HISS gives Ti substituting for Bi (Ti_Bi) in Bi2 Ge3 O9 (No. 176) (1 in every 4 substituted) (remark: doubtful) a computed largest energy gap near the Fermi level of 4.070 eV. optB88-vdW predicts that a (100) slab of In1 Rh2 Zr2 (No. 127) (3.7 Å thick film) (remark: doubtful: it includes the strain energy of another functional's geometry) has a surface energy per unit area of 2.0 J m⁻². PET-OMat-S (machine-learned potential) gives a (100) slab of Al2 Sc2 Zn1 (No. 127) (13.1 Å thick film) a surface energy per unit area of 1.4 J m⁻². LDA (VWN) gives U2OsAl3 (P63/mmc) a computed band gap Eg of 0.0 eV. PET-OMAD-S+D3(BJ) (machine-learned potential) gives As2 Ba1 Cd1 Cs2 (No. 115) an elastic stiffness coefficient c44 of 5.73 GPa, a Poisson's ratio (Voigt–Reuss–Hill average) of 0.329, a polycrystalline longitudinal sound velocity of 2.633 km s⁻¹, an isotropic aggregate VS of 1.329 km s⁻¹ and a Debye temperature derived from elastic moduli of 136.9 K. HSE06 gives B1 H3 Na1 (No. 2) a computed largest energy gap near the Fermi level of 5.864 eV and a computed highest occupied to lowest unoccupied eigenvalue gap of 5.864 eV. HSE06 predicts that Ge substituting for Al (Ge_Al) in B8 AlAs (1 in every 24 substituted) has a density of electronic states g(E) within roughly 0.4 eV on either side of the Fermi level of 0.166 states/eV per atom. PBEsol predicts that a (11-20) slab of As1 I6 Mn1 Tl1 (No. 149) (11.0 Å thick film) has a mean NN distance of 2.788 Å, a slab thickness between the outermost nuclei of 11.10 Å and a shortest interatomic distance d_min of 2.649 Å. SOGGA gives a neutral Ge-on-Ir antisite defect (Ge_Ir) (site 3 of 3) in Ge1 Ir4 Sb3 Sr2 (No. 115) (30-atom host supercell, chemical potentials taken from the elemental phases) (remark: doubtful: it includes the strain energy of another functional's geometry) a ΔEf of 0.6 eV. r²SCAN+D3(BJ) predicts that Pt substituting for Si (Pt_Si) in chalcopyrite MgSiAs2 (1 in every 16 substituted) has a total magnetic moment per cell of 2 Bohr magnetons and a largest local spin magnetic moment μ_spin of 0.431 Bohr magnetons. PET-OMat-S (machine-learned potential) predicts that Au1 N1 Sr2 (No. 11) has a G_Hill of 22.84 GPa, a modulus of elasticity (Hill average) of 58.47 GPa, a Poisson's ratio (Voigt–Reuss–Hill average) of 0.280, a polycrystalline longitudinal sound velocity of 3.356 km s⁻¹, an isotropic aggregate VS of 1.855 km s⁻¹ and a Debye temperature derived from elastic moduli of 212.9 K. r2SCAN gives Pt substituting for Au (Pt_Au) (next to 2 Au and 10 Cu) in Au3 Cu13 (No. 38) (1 in every 6 substituted) a substitution energy of -0.5 eV. r²SCAN+rVV10 predicts that the (010) surface of Sc7Ge2Te2 (Imm2) (20.6 Å film) has a surface energy per unit area of 1.6 J m⁻². PBEsol predicts that In3Se2 (C2/m) has a mean atomic volume of 26 Å^3/atom. r²SCAN+SOC gives Pt2 Ru5 (No. 71) a density of electronic states g(E) within roughly 0.2 eV on either side of the Fermi level of 1.000 states/eV per atom. PBEsol predicts that MgHg2Te3 (Imm2) (remark: doubtful: the gap is so narrow that the bands may be inverted) has a hole effective mass (harmonic mean over directions) of 0.089 m₀. SevenNet-l3i5 (machine-learned potential) gives a (10-10) slab of Ni1 Si1 Ta1 (No. 189) (21.2 Å thick film) a surface energy per unit area of 2.5 J m⁻². r2SCAN predicts that In1 P1 Sr1 (No. 156) has an a-axis lattice constant of 4.182 Å and a c-axis lattice parameter of 5.679 Å. PBEsol+DMFT predicts that B4 Mo1 Re1 (No. 8) has a largest lasting magnetic moment of any d shell in the paramagnetic regime of 0.041 Bohr magnetons, a maximum short-time (τ = 0) d-shell moment of 1.717 Bohr magnetons and an effective mass enhancement of 1.031. r²SCAN+rVV10 predicts that C9 Mg1 Nb17 (No. 8) has a density of electronic states g(E) within roughly 0.4 eV on either side of the Fermi level of 0.465 states/eV per atom. PBEsol gives Ta substituting for Mo (Ta_Mo) in Mo1 V6 W1 (No. 38) (1 in every 4 substituted) a density of electronic states g(E) within roughly 0.4 eV on either side of the Fermi level of 1.296 states/eV per atom. HSE06 gives Sn substituting for P (next to 1 La, 2 Sc and 3 Y) in LaY2ScP4 (P2/m) (1 in 16) a density of electronic states g(E) within roughly 0.4 eV on either side of the Fermi level of 0.178 states/eV per atom. PBEsol gives Co substituting for Al (Co_Al) (site 1 of 2) in D022 TiAl3 (No. 139) (1 in every 27 substituted) a density of electronic states g(E) within roughly 0.4 eV on either side of the Fermi level of 0.574 states/eV per atom, a DOS spin polarization near EF of -5.60 %, a total magnetic moment per cell of 2.299 Bohr magnetons and a largest local spin magnetic moment μ_spin of 1.514 Bohr magnetons. r2SCAN gives C substituting for N (C_N) in N1 W2 (No. 194) (1 in every 8 substituted) an a-axis lattice constant of 2.852 Å, a c-axis lattice parameter of 10.36 Å, a ⟨d⟩ from the doped site to its 6 NNs of 2.172 Å and a relative change in mean atomic volume of 0.374 %.